Simulation summary

Cr₅FeIr₂N₂ [I4/mmm, no. 139] | PET-OMat-S (machine-learned potential) | bulk elastic modulus 197 GPa
CaNiPd [Imma] | PET-OMat-S (machine-learned potential) | bulk elastic modulus 91 GPa
Rb₂Cs₂OBr₂ [I4/mmm, no. 139] | DFT (PBEsol) | bulk elastic modulus 14 GPa
BaPtO₃ [Cmcm, no. 63] | PET-OMAD-S (machine-learned potential) | bulk elastic modulus 150 GPa
LaNiRuSi₂ [I4̄m2, no. 119] | DFT (PBEsol) | bulk elastic modulus 134 GPa
ScAgCuAl [F-43m] | HSEsol | bulk elastic modulus 112 GPa
MgBe₅S₂Te₄ [P3m1, no. 156] | DFT (PBEsol) | bulk elastic modulus 61 GPa
CaHgF₄ [P4/mmm, no. 123] | r2SCAN meta-GGA | bulk elastic modulus 98 GPa
Y₃PdZn₂ [P3̄m1, no. 164] | PET-OMAD-S (machine-learned potential) | bulk elastic modulus 73 GPa
ZrAuCuIn [F-43m] | PET-MAD-S 1.6 (machine-learned potential) | bulk elastic modulus 119 GPa
CdHgSb4S8 [C2/m] | HSE06+D3(BJ) | bulk elastic modulus 38 GPa
NaRhS₂ [R3̄m, no. 166] | HISS | bulk elastic modulus 78 GPa
Au₄Ge₄BiSb₃ [P3m1, no. 156] | DFT (PBEsol) | bulk elastic modulus 70 GPa
AuIn₂AsTe₂ [I4̄m2, no. 119] | BEEF-vdW | bulk elastic modulus 40 GPa
CrMoIr8 [P4/m] | DFT (PBEsol) | bulk elastic modulus 337 GPa
defect chalcopyrite HgAl₂Se₄ [I4̄, no. 82] | DFT (PBEsol) | bulk elastic modulus 37 GPa [experimental value: bulk modulus 66 GPa (defect chalcopyrite, second-order Birch-Murnaghan fit, high-pressure X-ray diffraction)]
NbW4TiC6 [P-6m2] | DFT (PBEsol) | bulk elastic modulus 349 GPa
LiK₂BiBr₆ [R3, no. 146] | DFT (PBEsol) | bulk elastic modulus 17 GPa
TaNi₂Cu [Pmmm, no. 47] | HSE06 hybrid DFT | bulk elastic modulus 196 GPa
ordered In₀.₅Al₀.₅BN₂ [Pmm2, no. 25] | PET-OMat-S (machine-learned potential) | bulk elastic modulus 222 GPa
IrW3O8 [Immm] | DFT (PBEsol) | bulk elastic modulus 281 GPa
CoAl₂Si [P6₃/mmc, no. 194] | SevenNet-l3i5 (machine-learned potential) (remark: doubtful: the cell is unstable against strain in DFT) | bulk elastic modulus 142 GPa
YMoN₃ [Pmc2₁, no. 26] | PET-OMat-S+D3(BJ) (machine-learned potential) | bulk elastic modulus 144 GPa
Cd3ZnTe4 [Pmm2] | PET-MAD-S 1.6 (machine-learned potential) | bulk elastic modulus 40 GPa